Crystal  System  Method  Result
isolated system of one neutral scandium atom and one neutral thallium atom  positive sign corresponds to δ+ on Tl, lowest electronic state obtained  scalar-relativistic r2SCAN  μ(R = 1.3 Å) -0.87 D; μ(R = 1.4 Å) -1.34 D; μ(R = 1.5 Å) -1.65 D; μ(R = 1.6 Å) -1.70 D; μ(R = 1.8 Å) -2.58 D; μ(R = 2 Å) -2.15 D
isolated system of one neutral manganese atom and one neutral barium atom  positive sign corresponds to δ+ on Ba, lowest electronic state obtained  scalar-relativistic r2SCAN  μ(R = 0.3 Å) 1.99 D; μ(R = 0.35 Å) 0.43 D; μ(R = 0.4 Å) -2.20 D; μ(R = 0.45 Å) 0.04 D; μ(R = 0.5 Å) -0.40 D; μ(R = 0.6 Å) 0.98 D